GeSe₂ in non-crystalline form, reaction Ge-Se + HF → Ge-F + H-Se of one molecule with one Ge-Se bond, at one 2.4 Å bond picked for a low product, with the attacked Ge bonded to 4 Se, and the leaving Se to 2 Ge at an angle of 79° to the bond by r²SCAN+rVV10 (remark: barely checked against measurements; a learned potential made the glass; probably about 0.2 eV too low, to judge by coupled cluster on molecules; the highest of 2 saddles) -> transition-state energy (relative to the free gas and the empty glass) 0.79 eV, activation barrier (from the molecule's lowest state beside the bond) 1.17 eV